First-principles data

monoclinic Au3CuCa3 (C2/m, No. 12)
functional: r²SCAN
volume per atom: 23 Å³ per atom

NaInP2O7 (C2)
functional: r²SCAN shifted to the HSE06 gap
zero-frequency electronic refractive index: 1.63
high-frequency dielectric constant: 2.65
refractive index n (λ = 589 nm): 1.64
long-wavelength Δn: 0.019
birefringence at 589 nm: 0.020
Abbe number: 72